First-principles data

1. low-density a-InGaZnO4 model with ρ = 5.53 g·cm⁻³, O atom (neighbours Ga at 1.89 Å (which has 4 O), Ga at 1.90 Å (4 O), Ga at 1.97 Å (4 O); 3.83 Å from the defect) at an O vacancy (charge +2; the missing O was bonded to 2 In and 1 Ga; nearest metals In at 2.5 Å, Ga at 3.0 Å, In at 3.0 Å, Zn at 3.1 Å and In at 3.3 Å): LAK ΔSCF on r2SCAN geometries (remark: not checked against measurements; a learned potential made the glass; without the cell's charged background, about 0.2 eV higher per unit of positive charge) core-level O 1s binding-energy shift (relative to its element's mean in the defect-free film) 0.66 eV
2. amorphous In-Ga-Zn oxide (In:Ga:Zn = 2:1:3), O atom (neighbours Zn at 1.90 Å (which has 4 O), Zn at 1.99 Å (5 O), In at 2.18 Å (5 O), Ga at 2.19 Å (5 O)), defect-free, quenched sample 2: HSE06 ΔSCF on r2SCAN geometries (remark: not checked against measurements; a learned potential made the glass) core-level O 1s binding-energy shift (relative to its element's mean in the defect-free film) -0.58 eV
3. all-amorphous Al2O3-on-InGaZnO4 stack, O atom (bonded to 2 Al at 1.70 to 1.77 Å with an angle of 133°; 2.2 Å from the defect's centre; 2.2 Å into the amorphous Al2O3 from the interface) at an O vacancy (charge 0; 0.4 Å into the amorphous Al2O3 from the interface) in a stack: HSE06 ΔSCF (remark: atoms' shifts narrowly missed their lab check; one small model of the interface; includes a wider rearrangement of the stack; the band offset between the layers probably has the wrong sign; not converged with the cell's size) core-level O 1s binding-energy shift (relative to the mean line inside the amorphous InGaZnO4 without the defect) -0.54 eV
4. amorphous indium gallium zinc oxide with an atomic ratio of In:Ga:Zn = 3:1:2, O atom (of a hydroxyl; neighbours Ga at 1.94 Å (which has 4 O), Zn at 2.25 Å (4 O), In at 2.27 Å (5 O); H at 0.974 Å; 0.97 Å from the defect) at interstitial H (charge -1; as a hydroxyl; nearest metals Ga at 2.5 Å, In at 2.8 Å, Zn at 2.8 Å, Zn at 3.2 Å and Ga at 3.3 Å): LAK ΔSCF on r2SCAN geometries (remark: a learned potential made the glass; it may ionize in a larger cell; metals trap two of the electrons, and in HSE06 such forms are almost never as stable as charge +1; without the cell's charged background, about 0.2 eV higher per unit of positive charge) core-level O 1s binding-energy shift (relative to its element's mean in the defect-free film) 2.48 eV